Simulation summary

r2SCAN+rVV10 predicts that amorphous As38Sb23Te39 (remark: a learned potential made the glass; its conductivities tend to be high) has a minimum thermal conductivity at 300 K (Cahill-Pohl model) of 0.27 W m-1 K-1, a Cahill-Pohl minimum thermal conductivity at high temperature of 0.27 W m-1 K-1, a longitudinal sound speed c_L of 2.33 km/s and a shear wave velocity of 1.26 km/s.
r2SCAN+rVV10 predicts that amorphous In60Ge26Sn14 oxide (remark: a learned potential made the glass) has a minimum thermal conductivity at 300 K (Cahill-Pohl model) of 0.92 W m-1 K-1, a Cahill-Pohl minimum thermal conductivity at high temperature of 1.0 W m-1 K-1, a longitudinal sound speed c_L of 5.12 km/s and a shear wave velocity of 2.54 km/s.